Computed values

H$_{6}$Na$_{2}$Pt(110) slab (Fm$\bar{3}$m, cubic), 10.2 Å thick layer by TPSS → EA 2.38 eV
AlBN$_{2}$(11$\bar{2}$0) slab (R3m, rhombohedral), 8.6 Å thick layer by DFT (PBE) → EA 2.58 eV
ferroelectric LiNbO$_{3}$(11$\bar{2}$0) slab, 5.2 Å thick layer by DFT (PBE) → EA 2.76 eV; vs experimental value: LiNbO3 (R3c): electron affinity 1.5 eV
HfSe$_{2}$(001) slab (P2$_{1}$/c, monoclinic), 12.9 Å thick layer by DFT (PBEsol) → EA 4.46 eV
CIn$_{2}$Te(11$\bar{2}$0) slab (R3m, rhombohedral), 7.9 Å thick layer by DFT (PBE) → EA 3.97 eV
AlF$_{4}$K(100) slab (I$\bar{4}$m2, tetragonal), 18.3 Å thick layer by HSE06@PBE → EA 2.46 eV
Sb$_{2}$Se$_{2}$Te, neutral vacant Se site (VSe) (6-fold site) in a sheet, biaxial strain ε$_{∥}$ = -1.5%, cell size 35 atoms by DFT (PBE) (remark: doubtful) → EA 4.60 eV
α-O$_{3}$W(100) slab (P4/ncc, tetragonal), 8.0 Å thick layer by DFT (PBE) → EA 6.70 eV; vs experimental value: O3W (P21/c): electron affinity 6.4 eV